PdPtSe₂Te₂(010) (P2₁/c, #14), slab thickness = 9.8 Å; r²SCAN; surface energy per unit area 0.35 J/m²
MgNiRh₂ (I4̄m2, #119); r²SCAN; DOS within ~0.2 eV of E_F 1.007 states/eV per atom; avg. Fermi velocity v_F 2.156 10⁵ m/s
double perovskite CoFeLa₂O₆(112̄0) (R3̄, #148), slab thickness = 10.9 Å; HSE12; electron affinity χ 3.63 eV
ScTaO4 (Pmn21), (100) surface, 7.8 Å film; PBEsol; electron affinity χ 2.88 eV
BaO₃Pd(112̄0) (P6₃mc, #186), slab thickness = 11.3 Å; r2SCAN+rVV10; surface energy per unit area 0.90 J/m²
Al₄As₄In₃Sb₃ (Cm, #8), Ge atom occupying an Al lattice site (site 4 of 4), substitution level 1/12; r2SCAN+SOC (remark: doubtful: it includes the strain energy of another functional's geometry); energy of substitution 1.34 eV
Ag₅InSr(100) (I4̄m2, #119), slab thickness = 3.6 Å; vdW-DF-C09 (remark: doubtful); DOS within ~0.2 eV of E_F 0.425 states/eV per atom
Sc5AsTe5 (C2/m), (100) surface, 18.1 Å film; SOGGA; DOS within ~0.2 eV of E_F 0.533 states/eV per atom
Mn2FeB2 (P4/mbm); LDA; net magnetic moment μ 0.75 μ_B/atom
BCrF₆In (P1, #1), O atom occupying a F lattice site (site 4 of 6), O doping level: 16.7%; r²SCAN; cell parameter a 4.704 angstrom; b-axis length 5.181 angstrom; lattice parameter c 5.059 angstrom; average nearest-neighbor distance at the doped site 1.380 angstrom; volume change per atom -19.14 %
Ti3MoNi2 (P4/mmm), (110) surface, 4.4 Å film; SG4 (remark: doubtful); DOS within ~0.2 eV of E_F 1.174 states/eV per atom
Cd₈S₅Te₃ (Cm, #8); r²SCAN; calculated largest spacing between adjacent energy levels near the Fermi level 0.387 eV; calculated energy separation between the highest filled and lowest empty states 0.387 eV
InSb₃Se₆ (P2₁/m, #11); PBEsol; Debye temperature from elastic wave velocities 190.4 K
15R-SZn, Nb atom occupying a Zn lattice site (site 4 of 5), Nb doping level: 6.67%; PBEsol (remark: doubtful: the moment doesn't fit the electron count, so bands are partly filled on this k-mesh); net magnetic moment of the simulation cell (spin only) 1.501 μ_B; maximum atom-resolved spin moment 0.927 μ_B
KCdSbCl6 (P312); r2SCAN+SOC (remark: doubtful: it includes the strain energy of another functional's geometry); formation enthalpy -1.41 eV atom⁻¹
BrCaHS(112̄0) (P6₃mc, #186), slab thickness = 4.3 Å; PBEsol; electron affinity χ 2.56 eV